| compound | space group | method | atomic volume [Å³ per atom] |
|---|---|---|---|
| Sc4N3 | Pm-3m | DFT-r2SCAN | 13.0 |
| AuBa₂O₂I | R3̄m | optPBE-vdW | 29.3 |